{"formula": "HfW", "sg": "#11", "xc": "r2SCAN", "mean distance between the hafnium site and the 14 closest atoms [Å]": 3.087}
{"formula": "HfMoTaW", "sg": "#6", "xc": "r2SCAN", "mean distance between the hafnium site and the 14 closest atoms [Å]": 3.027}